{"compound": "non-crystalline InGaZnO4", "system": "In atom (with a share of the trapped electrons; neighbours O at 2.20, 2.26, 2.30 and 2.33 Å; nearest metal Zn at 2.67 Å; 1.78 Å from the defect) at an O vacancy holding one H (charge -1; as H on metal; the missing O was bonded to 1 In, 1 Ga and 1 Zn; nearest metals In at 1.8 Å, Zn at 1.9 Å, Ga at 2.1 Å, In at 2.7 Å and In at 3.5 Å)", "method": "r2SCAN", "remark": "such values missed their lab check, which had only other elements; a learned potential made the glass; it may ionize in a larger cell; metals trap two of the electrons, and in HSE06 such forms are almost never as stable as charge +1", "¹¹⁵In C_Q [MHz]": -289, "EFG asymmetry parameter η": 0.32}
{"compound": "amorphous In-Zn oxide (In:Zn = 5:1)", "system": "In atom (bonded to 6 O at 2.05 to 2.38 Å), defect-free, quenched sample 1", "method": "r²SCAN with semicore states", "remark": "such values missed their lab check, which had only other elements; a learned potential made the glass", "¹¹⁵In C_Q [MHz]": -287}
{"compound": "non-crystalline In2O3", "system": "In atom (bonded to 5 O; 3.64 Å from the defect) at interstitial H (charge -1; as H on metal; nearest metals In at 1.8 Å, In at 1.9 Å, In at 3.2 Å, In at 3.3 Å and In at 3.4 Å)", "method": "r2SCAN", "remark": "such values missed their lab check, which had only other elements; a learned potential made the glass; usually not the lowest form at this charge; includes a lasting rearrangement of the glass", "¹¹⁵In C_Q [MHz]": -95, "EFG asymmetry parameter η": 0.32}
{"compound": "amorphous multicomponent oxide with In, Ga and Zn cations in a mole ratio of 3:1:2", "system": "In atom (bonded to 5 O; 3.77 Å from the defect) at an O vacancy (charge 0; the missing O was bonded to 2 In and 1 Ga; nearest metals In at 1.7 Å, In at 2.3 Å, Ga at 2.4 Å, Ga at 3.1 Å and Zn at 3.5 Å)", "method": "r2SCAN", "remark": "such values missed their lab check, which had only other elements; a learned potential made the glass; it may ionize in a larger cell", "¹¹⁵In C_Q [MHz]": -319, "EFG asymmetry parameter η": 0.70}